Computed values

RPBE//r2SCAN+rVV10 gives the reaction O-H* + SiH3(NEt2) → O-SiH3* + HNEt2 (first ligand exchange) on amorphous SiO₂ surface bearing 4.1 OH groups per nm² (1.45 nm² supercell) (remark: r2SCAN+rVV10 missed its lab check on barriers; one patch of a glass that a learned potential made) an activation barrier (from an intermediate) of 0.58 eV, a transition-state energy (relative to the separated reactants) of 0.61 eV, a reverse barrier (from the adsorbed products) of 0.69 eV and an overall barrier (largest rise from any state to a later one, desorption included) of 0.61 eV.

r2SCAN+rVV10 predicts that the etch step (*Si)SiH3 → *SiH + SiH2(g) (SiH2 leaving; once the site has reacted with 2 H2) on Si(100)-2×1 with the dangling bond of every dimer atom saturated by one H (cell area 1.18 nm²) (remark: this method missed its lab check on barriers; a lower path may exist; the products lie above the transition state; the saddle covers only part of the step) has an activation barrier of 1.66 eV and an overall barrier (largest rise from any state to a later one, desorption included) of 2.81 eV.